Calculated properties

[LAK] CaRh2B2 (Fddd), r²SCAN geometry, a < b < c setting: ballistic conductance per area (across the (111) plane) = 0.191 ×10¹⁵ S/m²
[rev-vdW-DF2//r2SCAN+rVV10] amorphous Si3N4 with 4.3 NH2 and 4.3 NH per nm², reaction N-H* + Ru(EtCp)2 → N-Ru(EtCp)* + EtCpH (Ru(EtCp)2 = bis(ethylcyclopentadienyl)ruthenium) at a full inhibitor layer of 1,2,4-triazole (bound by triazole + NH2* → C2H2N3* + NH3; 3.4 per nm²), 1.16 nm² cell (remark: not checked against measurements; its edge-sharing tetrahedra may be unusually reactive; one patch of a glass that a learned potential made; the slab has a lower form): transition-state energy (relative to the separated reactants) = 2.41 eV, activation barrier (from the adsorbed state) = 3.22 eV, shift of the transition-state energy by the inhibitor (inhibited less uninhibited surface, each at its best site) = 0.79 eV, reaction energy (from the separated reactants to the adsorbed products) = 1.21 eV, reaction energy (from the separated reactants to the separated products) = 2.04 eV
[HSE06 on r2SCAN geometries] InGaZnO4 quenched into the amorphous state at 270 K ps⁻¹, In atom (bonded to 5 O; 2.66 Å from the defect) at interstitial H (charge +1; as a hydroxyl; nearest metals Zn at 2.5 Å, Zn at 2.5 Å, In at 2.7 Å, Ga at 3.0 Å and Ga at 3.0 Å) (remark: such values missed their lab check, which had only other elements; a learned potential made the glass): quadrupole coupling C_Q of ¹¹⁵In = 199 MHz
[CCSD(T) with measured sublimation enthalpies] reaction Ru(C2H5)Cp(CO)2(g) + 7 HCOOH(g) → Ru(s) + 16 CO(g) + 12 H2(g): reaction enthalpy at 298 K = 11.06 eV
[PBEsol + Landauer transport] fcc Cu asymmetric Σ75 grain boundary (3 -4 0)/(2 -11 10) (52.2°) with interstitial S, rank 57 among 62 sites, lowest MLIP energy first, solute density 1.04 nm⁻² (remark: the same calculation in r2SCAN missed its lab check on pure metals' clean boundaries; it moved off that site as it relaxed; may depend on the cell's size; may not be converged): specific resistance added to the clean boundary's = 0.096 fΩ m², specific resistance = 0.291 fΩ m², mean electron reflection probability = 25.4 %, Landauer conductance per area = 0.8720 ×10¹⁵ S/m²
[TASK] Sn substituting for Ga, with F added, near the a-Al2O3/a-InGaZnO4 interface, 0.6 Å into the a-InGaZnO4 from interface 1 (remark: one site in one model; one charge is only metastable; the glass itself may hold the carrier; includes a wider rearrangement of the stack; the same calculation in HSE06 missed its lab check): transition level above valence band of amorphous InGaZnO4 (+2/+1) = -0.26 eV, transition level above valence band of amorphous InGaZnO4 (+2/0) = -0.28 eV, transition level above valence band of amorphous InGaZnO4 (+1/0) = -0.30 eV
[transition-state theory on ωB97M-V//r2SCAN+rVV10] hydroxylated (-111) surface of monoclinic HfO2, bearing 2.3 terminal and 2.3 bridging OH groups per square nanometre, reaction O-Hf(C5H5)(NMe2)2* + O3 → O-Hf(NMe2)2(C5H5O3)* (oxidant's insertion; following O-H* + HfCp(NMe2)3 → O-Hf(C5H5)(NMe2)2* + HNMe2; the grafted Hf is bonded to two O of the surface), 1.31 nm² slab cell (remark: not checked against measurements; a barrierless path may exist; its electronic state is in doubt; one determinant describes ozone poorly): log10 of the rate of crossing the barrier in s⁻¹ (from the gas at 1 Torr, per free site, 100 °C) = -6.3, log10 of the rate of crossing the barrier in s⁻¹ (from the gas at 1 Torr, per free site, 200 °C) = -4.6, log10 of the rate of crossing the barrier in s⁻¹ (from the gas at 1 Torr, per free site, 300 °C) = -3.5, log10 of the rate of crossing the barrier in s⁻¹ (from the gas at 1 Torr, per free site, 400 °C) = -2.7
[harmonic transition-state theory on optB88-vdW//rev-vdW-DF2] Al–amidinate cleavage in adsorbed [MeC(NMe)2]AlI yielding surface-bound AlI and MeC(NMe)2 fragments on Al/Co-terminated CoAl(110), Me-amd: N,N'-dimethylacetamidinate (remark: the same calculation in rev-vdW-DF2 missed its lab check on barriers; a bond is so stretched that an adsorbate may be little more than its pieces; the barrier may be far too high, as the path may not begin at the reactant's lowest pose): log10 of the forward rate constant in s⁻¹ (200 °C) = 0.4, log10 of the forward rate constant in s⁻¹ (300 °C) = 2.1, log10 of the forward rate constant in s⁻¹ (400 °C) = 3.2
[r2SCAN+rVV10 with PBEsol's Born charges and ε∞] Be-doped rock-salt MgO (2 Be replacing Mg in 16 formula units), one quasi-random cell, (001) film at +2% biaxial strain, space group P1, pseudocubic axes a ≤ b, single domain at 0 K and fixed strain (remark: not checked against measurements; r2SCAN+rVV10 misses the rise in permittivity seen in real (Be,Mg)O films): permittivity between fields of ±1 MV/cm (normal to the film) = 8.34, polarization induced by 1 MV/cm (normal to the film, in the stiffer sense) = 0.65 μC/cm², energy density stored at 1 MV/cm (normal to the film, in the stiffer sense) = 0.32 J/cm³
[HSE06 (relaxed in HSE06) + transition-state theory with r2SCAN prefactors] H at an interstitial site in amorphous In-Ga-Zn oxide (In:Ga:Zn = 3:2:1 at. ratio), per-site values, averaged (remark: a learned potential made the glass; not checked against measurements; only 14 of 32 sites gave a value; in r2SCAN it would probably ionise first at some sites; a larger cell would probably lower r2SCAN's barrier at some sites): log10 of the lowest-barrier hop's rate per second (charge -1, from H on metal to a hydroxyl, at 100 °C) = 1.7, log10 of the lowest-barrier hop's rate per second (charge -1, from H on metal to a hydroxyl, at 250 °C) = 4.9, log10 of the lowest-barrier hop's rate per second (charge -1, from H on metal to a hydroxyl, at 400 °C) = 6.8
[ωB97M-V//ωB97X-D3(BJ)] intermediate in the gas-phase exchange of ligands between InCl3 and BH3 to give InHCl2 and BH2Cl, singlet spin state, old bonds retained alongside the new (remark: not checked against measurements): enthalpy at 298 K relative to the separated reactants = -65.4 kJ/mol
[LC-ωPBE-D3(BJ)/SMD//B3LYP-D4] hydrolysis of the Si–N bond in the silicon nitride cluster model Si(NHSiH3)(OH)2-NHSiH3 by water in aqueous solution, pure water, 3 explicit water molecules added, via the associative pathway (remark: this method missed its lab check; the change with temperature is unreliable; ωB97M-V's Si-N barriers are far below those from measured etch rates): log10 of the Eyring rate per bond in s⁻¹ (80 °C, in pure water) = -2.5, log10 of the Eyring rate per bond in s⁻¹ (160 °C, in pure water) = -1.7